DFT results

- barium zinc tungstate in R3̄m: PBEsol theoretical smallest direct gap 3.112 eV
- C5H8BrIN2OSe in P-1: HSE06+D3(BJ) theoretical smallest direct gap 3.421 eV, hole mass (harmonic mean over directions) 3.863 m_e, shear modulus (Hill average) 5.60 GPa, Young's modulus (Hill average) 14.63 GPa, Poisson's ratio (Hill average) 0.307